{"compound": "Nb₂Cr₃Si", "space_group": "R3̄m", "system": "Cr(Nb)×, 24-atom cell, from the pure elements", "method": "PET-OMat-S (machine-learned potential)", "energy of formation [eV]": 1.22}
{"compound": "Ir7In", "space_group": "Fm-3m", "system": "neutral Ir vacancy (next to 2 In and 10 Ir), 32-atom cell, Ir-rich", "method": "PET-OMAD-S (machine-learned potential)", "energy of formation [eV]": 1.53}
{"compound": "In₆GaTe₄Se₃", "space_group": "Cm", "system": "Vac(In)× (site 5 of 6), 42-atom cell, from the pure elements", "method": "SevenNet-0 (machine-learned potential)", "energy of formation [eV]": 0.32}
{"compound": "YCu₂Ga₂", "space_group": "I4/mmm", "system": "Vac(Y)×, 25-atom cell, from the pure elements", "method": "PET-OMat-S (machine-learned potential)", "energy of formation [eV]": 3.61}
{"compound": "Y4ScSe7", "space_group": "Cm", "system": "neutral Sc-on-Y antisite (site 3 of 4), 36-atom cell, from the pure elements", "method": "HSE06 hybrid DFT", "remark": "doubtful: it includes the strain energy of another functional's geometry", "energy of formation [eV]": 0.97}
{"compound": "Ir₂Al₃", "space_group": "P3̄m1", "system": "Al(Ir)×, 45-atom cell, Al-rich", "method": "r2SCAN meta-GGA", "energy of formation [eV]": -1.43}
{"compound": "ordered CaSn₀.₇₅Ge₀.₂₅N₂", "space_group": "R3̄m", "system": "Vac(Ca)× (site 1 of 2), 32-atom cell, from the pure elements", "method": "r2SCAN meta-GGA", "energy of formation [eV]": 5.59}
{"compound": "ordered Ga₁.₅Al₁.₅N₂As", "space_group": "P3m1", "system": "Vac(N)× (site 4 of 4), 36-atom cell, from the pure elements", "method": "DFT (PBEsol)", "energy of formation [eV]": 2.52}
{"compound": "In₂GaN₃", "space_group": "R3", "system": "Vac(Ga)× (site 1 of 2), 24-atom cell, from the pure elements", "method": "HSE06 hybrid DFT", "remark": "doubtful: it includes the strain energy of another functional's geometry", "energy of formation [eV]": 7.49}
{"compound": "Ga₇P₂Sb₅", "space_group": "Cm", "system": "Vac(Ga)× (site 7 of 7), 42-atom cell, from the pure elements", "method": "optB88-vdW", "remark": "doubtful: it includes the strain energy of another functional's geometry", "energy of formation [eV]": 2.14}
{"compound": "ordered Ga₀.₅Al₀.₅P₀.₇₅Sb₀.₂₅", "space_group": "C2", "system": "Sb(Al)×, 32-atom cell, from the pure elements", "method": "DFT-LDA", "remark": "doubtful: it includes the strain energy of another functional's geometry", "energy of formation [eV]": 2.48}
{"compound": "Pb₃Sn₂Se₄Te", "space_group": "Cm", "system": "Vac(Pb)× (site 3 of 3), 30-atom cell, from the pure elements", "method": "WC", "remark": "doubtful: it includes the strain energy of another functional's geometry", "energy of formation [eV]": 1.67}
{"compound": "ordered W₀.₅Mo₀.₅Ru₃", "space_group": "P3̄m1", "system": "Mo(Ru)× (next to 3 Mo, 8 Ru and 1 W), 48-atom cell, from the pure elements", "method": "r2SCAN+SOC", "energy of formation [eV]": 0.57}
{"compound": "ordered Cd₀.₈₇₅Hg₀.₁₂₅Se₀.₈₇₅Te₀.₁₂₅", "space_group": "Cm", "system": "Vac(Cd)× (site 2 of 7), 32-atom cell, from the pure elements", "method": "DFT (PBEsol)", "energy of formation [eV]": 3.09}
{"compound": "HfTa2Pt2S10", "space_group": "P-1", "system": "neutral Pt interstitial, 30-atom cell, from the pure elements", "method": "PET-MAD-S 1.6 (machine-learned potential)", "remark": "doubtful: it includes the strain energy of another functional's geometry", "energy of formation [eV]": 0.73}
{"compound": "Y₅InGa₂", "space_group": "I4/mcm", "system": "Vac(Y)× (4-fold site), 32-atom cell, from the pure elements", "method": "r2SCAN+D3(BJ)-ATM", "energy of formation [eV]": 1.81}
{"compound": "Ba₃Ti₂O₆", "space_group": "I4/mmm", "system": "Vac(Ti)×, 44-atom cell, from the pure elements", "method": "SevenNet-0 (machine-learned potential)", "energy of formation [eV]": 0.35}
{"compound": "Ta₂NbMoSe₈", "space_group": "Imm2", "system": "Vac(Ta)×, 24-atom cell, from the pure elements", "method": "r2SCAN+rVV10", "energy of formation [eV]": 4.19}
{"compound": "MnRuFeAl", "space_group": "R3m", "system": "neutral Mn vacancy, 32-atom cell, from the pure elements", "method": "DFT (PBEsol)", "energy of formation [eV]": 3.25}
{"compound": "Na₂LiCoH₆", "space_group": "P3̄m1", "system": "Co(Li)×, 60-atom cell, from the pure elements", "method": "r2SCAN+rVV10", "energy of formation [eV]": 1.62}
{"compound": "Ca₂GeP₂", "space_group": "Cmc2₁", "system": "Ca(Ge)×, 30-atom cell, from the pure elements", "method": "r2SCAN meta-GGA", "energy of formation [eV]": -0.80}
{"compound": "V2W3CN4", "space_group": "P3m1", "system": "neutral C vacancy, 40-atom cell, from the pure elements", "method": "HSE06 hybrid DFT", "remark": "doubtful: it includes the strain energy of another functional's geometry", "energy of formation [eV]": 2.69}
{"compound": "Y₂MnSi₂", "space_group": "C2/m", "system": "Vac(Si)× (next to 3 Mn, 1 Si and 5 Y), 30-atom cell, from the pure elements", "method": "r2SCAN meta-GGA", "energy of formation [eV]": 3.11}
{"compound": "PdPt₃Ge₂", "space_group": "Pmc2₁", "system": "Pd(Ge)× (next to 4 Pd and 5 Pt), 24-atom cell, from the pure elements", "method": "PET-MAD-S 1.6 (machine-learned potential)", "remark": "doubtful: it relaxed to a cell whose proportions differ from the given one's by over 8%", "energy of formation [eV]": 1.65}